CaGdAlO4 (space group I4mm) / DFT-PBE / largest atomic magnetic moment 6.78 Bohr magnetons / μ_0M_s 0.00 T / energy change from FM to the most stable non-FM ordering -2 meV per magnetic atom
Li2FeS2 (lithium iron sulfide) (space group P3m1, #156) / DFT (r2SCAN) / largest atomic magnetic moment 3.21 Bohr magnetons / μ_0M_s 0.00 T